Compound; Space group; System; Method; Result
NaBaTiSbO6; P4/nmm; partner: Ag(001); r²SCAN; work of adhesion to Ag(001) by r2SCAN 0.95 J/m²
Al2TeO6; P4_2/mnm; partner: Ag(001); r²SCAN; "work of adhesion to Ag(001) by r2SCAN 1.34 J/m²; wetting ratio with Ag(001) by r2SCAN 0.67; energy of the interface with Ag(001) by r2SCAN 1.38 J/m²"
zinc-blende ZnS; F-43m; partner: Ag(001); r²SCAN; "work of adhesion to Ag(001) by r2SCAN 0.40 J/m²; wetting ratio with Ag(001) by r2SCAN 0.20; energy of the interface with Ag(001) by r2SCAN 1.15 J/m²"
chalcopyrite CuBS2; -; partner: Ag(001); r²SCAN; work of adhesion to Ag(001) by r2SCAN 0.27 J/m²
ThLuCaB3N6; P-1; partner: Ag(001); r²SCAN; work of adhesion to Ag(001) by r2SCAN 0.82 J/m²